Calculated properties

Compound, Symmetry, System, Method, Result
monoclinic Co2Nb3Ge4, C2/m, -, PET-OMat-S (machine-learned potential), energy of formation -0.23 eV per atom
monoclinic NbWMoTe6, Cm, -, HSE06, computed band gap 0.00 eV
tetragonal NaGaTe2, I4/mcm, on the lattice of InGaTe2, PBEsol, bulk modulus 22 GPa
tetragonal Cd4Sb2S, I4/mmm, on the lattice of Ca4Sb2S, HSE06, computed band gap 0.00 eV
hexagonal Ba5Ga5Sn, P-6m2, +2.4% biaxial strain in the (0001) plane, r2SCAN+D3(BJ), volume 31.3 Å³ per atom
Ru4AgGa5, P4/mmm, -, PET-MAD-S 1.6 (machine-learned potential), elastic constant C44 60.28 GPa; Poisson's ratio (Hill average) 0.306; longitudinal speed of sound in a polycrystal 4.919 km/s; transverse speed of sound in a polycrystal 2.601 km/s; elastic Debye temperature 358.7 K
Sn6SSe3Te2, P3m1, -, HSE06, computed smallest direct gap 0.328 eV
trigonal thulium oxyselenide, P-3m1, -, SevenNet-l3i5 (machine-learned potential), volume 16.7 Å³ per atom